First-principles data

AgIr₄S₈ (space group C2/m) was studied in r2SCAN, where its stiffness coefficient c11 equals 155 GPa, its stiffness coefficient c12 equals 82.5 GPa, its stiffness coefficient c13 equals 86.4 GPa, its stiffness coefficient c22 equals 229 GPa, its stiffness coefficient c23 equals 74.1 GPa and its stiffness coefficient c33 equals 220 GPa.
Ba₂NiZrS₅ (space group Cmc2₁) was studied in r²SCAN+rVV10, where its stiffness coefficient c11 equals 121 GPa, its stiffness coefficient c12 equals 29.8 GPa, its stiffness coefficient c13 equals 36.4 GPa, its stiffness coefficient c22 equals 64.7 GPa, its stiffness coefficient c23 equals 37.2 GPa and its stiffness coefficient c33 equals 66.9 GPa.
C₉H₁₃N₄NdO₉ (space group P1̄) was studied in r²SCAN+rVV10, where its stiffness coefficient c44 equals 25.7 GPa, its stiffness coefficient c55 equals 19.0 GPa, its stiffness coefficient c66 equals 23.6 GPa, its stiffness coefficient c14 equals 1.4 GPa, its stiffness coefficient c15 equals 7.0 GPa and its stiffness coefficient c16 equals 4.5 GPa.
Sc₅ZrZn₄ (space group P4/mmm) was studied in r2SCAN, where its stiffness coefficient c11 equals 124 GPa, its stiffness coefficient c12 equals 53.5 GPa, its stiffness coefficient c13 equals 62.5 GPa, its stiffness coefficient c33 equals 112 GPa, its stiffness coefficient c44 equals 71.8 GPa and its stiffness coefficient c66 equals 62.0 GPa.
TiVF₆ (space group R3̄) was studied in r²SCAN+U, where its stiffness coefficient c15 equals -4.9 GPa.
Within r2SCAN, Na₆Zn(SO₄)₄·2H₂O (space group P1̄) is found to have a stiffness coefficient c44 of 27.3 GPa, a stiffness coefficient c55 of 23.3 GPa, a stiffness coefficient c66 of 19.1 GPa, a stiffness coefficient c14 of 6.8 GPa, a stiffness coefficient c15 of 3.0 GPa and a stiffness coefficient c16 of 0.8 GPa.
Sc2Co2Sn (space group Cmmm) was studied in r2SCAN, where its stiffness coefficient c11 equals 124 GPa, its stiffness coefficient c12 equals 80.4 GPa, its stiffness coefficient c13 equals 80.6 GPa, its stiffness coefficient c22 equals 187 GPa, its stiffness coefficient c23 equals 59.0 GPa and its stiffness coefficient c33 equals 130 GPa.
Within r2SCAN, Sr₃GaIrO₇ (space group Cm) is found to have a stiffness coefficient c11 of 152 GPa, a stiffness coefficient c12 of 85.5 GPa, a stiffness coefficient c13 of 83.0 GPa, a stiffness coefficient c22 of 245 GPa, a stiffness coefficient c23 of 88.7 GPa and a stiffness coefficient c33 of 255 GPa.
Within r2SCAN, Ho₅Ir₂ (space group C2/c) is found to have a stiffness coefficient c46 of -5.4 GPa.
Within r2SCAN, Fe₃Ni₃Pt₂ (space group Pmmm) is found to have a stiffness coefficient c44 of 123 GPa, a stiffness coefficient c55 of 114 GPa and a stiffness coefficient c66 of 130 GPa.
Within r²SCAN+rVV10, SrSn₄Se₆ (space group P1) is found to have a stiffness coefficient c24 of -0.5 GPa, a stiffness coefficient c25 of 1.2 GPa, a stiffness coefficient c26 of 1.6 GPa, a stiffness coefficient c34 of -11.6 GPa, a stiffness coefficient c35 of -0.1 GPa and a stiffness coefficient c36 of 0.1 GPa.
Within r²SCAN+rVV10, Rb₃GePSe₇ (space group P1̄) is found to have a stiffness coefficient c11 of 32.7 GPa, a stiffness coefficient c12 of 7.8 GPa, a stiffness coefficient c13 of 7.9 GPa, a stiffness coefficient c22 of 24.5 GPa, a stiffness coefficient c23 of 15.5 GPa and a stiffness coefficient c33 of 27.9 GPa.
Within r2SCAN, ordered V₃Ge₀.₅Si₀.₅ (space group Pm3̄) is found to have a stiffness coefficient c11 of 338 GPa, a stiffness coefficient c12 of 133 GPa and a stiffness coefficient c44 of 74.1 GPa.
Within r2SCAN, NbZn₇ (space group Fm3̄m) is found to have a stiffness coefficient c11 of 124 GPa, a stiffness coefficient c12 of 99.0 GPa and a stiffness coefficient c44 of 67.8 GPa.
Within r²SCAN+rVV10, VTeSe₄ (space group P1̄) is found to have a stiffness coefficient c24 of 2.8 GPa, a stiffness coefficient c25 of -0.5 GPa, a stiffness coefficient c26 of 7.7 GPa, a stiffness coefficient c34 of 5.7 GPa, a stiffness coefficient c35 of 2.9 GPa and a stiffness coefficient c36 of -0.4 GPa.
Within r²SCAN+rVV10, CaLaAuSe₃ (space group Cmcm) is found to have a stiffness coefficient c11 of 107 GPa, a stiffness coefficient c12 of 37.3 GPa, a stiffness coefficient c13 of 25.1 GPa, a stiffness coefficient c22 of 76.6 GPa, a stiffness coefficient c23 of 37.5 GPa and a stiffness coefficient c33 of 84.8 GPa.